Computed values

We ran GGA-PBEsol on the ordered PbSe0.5Te0.5(110) surface (Pmc21) (12.7 Å film) and found that its average distance from each atom to its closest neighbor is 2.948 Å, its height difference between the highest and lowest nuclei in the film is 9.767 Å and its separation of the closest pair of atoms is 2.841 Å.

When a nanosheet of WNbS2Se2 (Cm) (1 layer) is calculated with PBE+D3(BJ), the average distance from each atom to its closest neighbor is 2.463 Å, the thickness excluding van der Waals radii is 3.267 Å, the a is 3.306 Å and the unit-cell edge length b is 5.737 Å.

We ran r²SCAN on the NbTi2CN2(010) surface (Imm2) (8.6 Å film) and found that its average distance from each atom to its closest neighbor is 2.056 Å, its height difference between the highest and lowest nuclei in the film is 6.663 Å and its separation of the closest pair of atoms is 1.964 Å.

We ran GGA-PBEsol on the NbTa5N6(10-10) surface (P-62m) (9.0 Å film) and found that its average distance from each atom to its closest neighbor is 2.027 Å, its height difference between the highest and lowest nuclei in the film is 8.094 Å and its separation of the closest pair of atoms is 1.952 Å.